[DFT (PBEsol)] Bi2GaIn, (001) surface slab, about 15 Å thick, with phosphorus in place of the outermost bismuth: density of electronic states g(E) within roughly 0.2 eV on either side of the Fermi level = 0.418 states/eV per atom
[DFT (LDA)] PtGe2 (Pnnm, orthorhombic), (0 1 0) surface, d_slab = 12.4 Å: density of electronic states g(E) within roughly 0.2 eV on either side of the Fermi level = 0.442 states/eV per atom
[DFT (PBEsol)] L1₀-ordered AgAu: density of electronic states g(E) within roughly 0.2 eV on either side of the Fermi level = 0.288 states/eV per atom, mean magnitude of the group velocity on the Fermi surface = 12.53 10⁵ m/s
[DFT (PBEsol)] GaIn2N2As (Imm2, orthorhombic), (0 1 0) surface, d_slab = 5.6 Å: density of electronic states g(E) within roughly 0.2 eV on either side of the Fermi level = 0.196 states/eV per atom
[DFT (r2SCAN)] NiFe2Ru (P4/mmm, tetragonal): density of electronic states g(E) within roughly 0.2 eV on either side of the Fermi level = 1.206 states/eV per atom, mean magnitude of the group velocity on the Fermi surface = 2.144 10⁵ m/s, spin polarisation near the Fermi level = -24.72 %, largest on-site spin moment = 3.027 μ_B
[DFT (PBEsol)] PtPdTe2 (P-3m1, trigonal), (11-20) surface, d_slab = 10.5 Å: density of electronic states g(E) within roughly 0.2 eV on either side of the Fermi level = 0.591 states/eV per atom
[DFT (PBEsol)] NiSi, (100) surface slab, about 10 Å thick, with germanium in place of the outermost silicon: density of electronic states g(E) within roughly 0.2 eV on either side of the Fermi level = 0.422 states/eV per atom
[DFT (LDA)] hexagonal TaSi2, (11-20) surface, d_slab = 8.7 Å: density of electronic states g(E) within roughly 0.2 eV on either side of the Fermi level = 0.336 states/eV per atom
[DFT (PBEsol)] IrTiO4 (Cmmm, orthorhombic), (1 0 0) surface, d_slab = 9.6 Å: density of electronic states g(E) within roughly 0.2 eV on either side of the Fermi level = 0.619 states/eV per atom
[DFT (LDA)] Sb4As3Br3 (C2/m, monoclinic), freestanding sheet, 2L: density of electronic states g(E) within roughly 0.2 eV on either side of the Fermi level = 0.142 states/eV per atom
[r2SCAN+D3(BJ)] Bi2Ca (Cmcm, orthorhombic), (0 0 1) surface, d_slab = 4.5 Å: density of electronic states g(E) within roughly 0.2 eV on either side of the Fermi level = 0.795 states/eV per atom
[DFT (PBE)] CuTa (P-6m2, hexagonal), (11-20) surface, d_slab = 7.0 Å: density of electronic states g(E) within roughly 0.2 eV on either side of the Fermi level = 1.045 states/eV per atom